Simulation summary

r2SCAN0 gives PKU-5 (Al4B6O15) a total magnetic moment per atom of 0.00 μB/atom.

r2SCAN+U gives TiNiTeO6 in P-31c, trigonal a total magnetic moment per atom of 0.00 μB/atom.

r²SCAN gives Mn2Pt5Zn in P4/mmm a total magnetic moment per atom of 1.15 μB/atom.

r²SCAN gives Re4PrSi2 in Cmmm, orthorhombic (remark: 4f moments left out) a total magnetic moment per atom of 0.00 μB/atom.

PBE0 predicts that SnTi3O8 in Cmmm, orthorhombic has a total magnetic moment per atom of 0.00 μB/atom.

r2SCAN+rVV10 predicts that Au3Ag2 in P4/m, tetragonal has a total magnetic moment per atom of 0.00 μB/atom.

r²SCAN gives ZnInGeAs3 in C222 a total magnetic moment per atom of 0.00 μB/atom.

r²SCAN gives NiNd3Te in P2_1/m, monoclinic (remark: 4f moments left out) a total magnetic moment per atom of 0.00 μB/atom.

r2SCAN+rVV10 gives Cu2InS3 in Fdd2 a total magnetic moment per atom of 0.00 μB/atom.

HSE06 gives GaAg2BS4 in I-4, tetragonal a total magnetic moment per atom of 0.00 μB/atom.

r2SCAN+rVV10 predicts that Bi2Sr3Ba3N2 in P6_3/mmc, hexagonal has a total magnetic moment per atom of 0.00 μB/atom.

HSE06 predicts that Al4CdSb4S in Cm, monoclinic has a total magnetic moment per atom of 0.00 μB/atom.

r²SCAN predicts that BiSbO5 in P212121 has a total magnetic moment per atom of 0.00 μB/atom.

r2SCAN+D4 predicts that BiGeTe3 in R-3, rhombohedral has a total magnetic moment per atom of 0.00 μB/atom.

HSE06+D3 predicts that AlGaAg2Te4 in I-4, tetragonal has a total magnetic moment per atom of 0.00 μB/atom.

HSE06 predicts that Ga5La3SiO14 in P3, trigonal has a total magnetic moment per atom of 0.00 μB/atom.